Computed values

Crystal, Symmetry, Case, Theory, Remark, ΔEf [eV]
Hf2RuSi2, C2/m, "neutral Hf vacancy (15-fold site), 30-atom cell, from the pure elements", optB88-vdW, doubtful: it includes the strain energy of another functional's geometry, 3.73